Computed values

* Ti7C3N4 in #107, biaxially strained by +3% in the (001) plane: PET-OMat-S (machine-learned potential) cell volume per atom 10 A^3/atom
* Li2TaNbAs2Cl2 in P-6m2: LDA electronic DOS in a window of about ±0.4 eV centered on the Fermi energy 0.646 states/eV per atom
* ordered Hf0.25Zr0.75O2 in #25, (100) biaxial strain, ε∥ = +2.4%, ε⊥ = 0: PBE electron effective mass m* 0.86 mₑ
* Ni4AgCuSn2 in #166: PET-OMat-S (machine-learned potential) (remark: without LO-TO splitting) maximum zone-center phonon frequency (no LO-TO splitting) 216 cm⁻¹
* Pt2NiCu3 in #8, (001) biaxial strain, ε∥ = -3%, ε⊥ = 0: PBEsol average nearest-neighbor distance ⟨dNN⟩ 2.468 Å, distance from nickel to the closest atom in its first coordination shell 2.439 Å, maximum distance from Ni to its first-shell neighbors 2.817 Å
* TaV6N7 in #148: PET-OMat-S (machine-learned potential) formation energy from the elements -1.0 eV atom⁻¹
* Ba2TiSbS6 in P-3m1: LDA formation energy from the elements -1.4 eV atom⁻¹
* Janus PtSSe in #156, P3m1 atomic arrangement with 50% mixed pairs: PBE+D3(BJ) ρ 9.224 g/cc, average nearest-neighbor distance ⟨dNN⟩ 2.450 Å